crystal; space group; case; method; remark; result
In3Ga3P2As4; P3m1; +0.8% biaxial strain in the (11-20) plane; DFT-PBEsol; -; "energy relative to the unstrained structure 1.005 meV atom⁻¹; mean in-plane stress (negative in compression) 0.953 GPa"
ZrHf₂Se₄Te₂; No. 164; (0001)-plane biaxial strain: +1.5%; r2SCAN+D3(BJ); -; "energy relative to the unstrained structure 4.068 meV atom⁻¹; mean in-plane stress (negative in compression) 1.694 GPa"
SnZnSCl₂; No. 63; -0.8% [001] uniaxial strain; rev-vdW-DF2; -; "energy relative to the unstrained structure 0.214 meV atom⁻¹; uniaxial tensile stress (negative in compression) -0.354 GPa"
gadolinium niobate; No. 15; (001)-plane biaxial strain: +3%; SevenNet-0 (machine-learned potential); doubtful; "energy relative to the unstrained structure 6.432 meV atom⁻¹; mean in-plane stress (negative in compression) 1.841 GPa"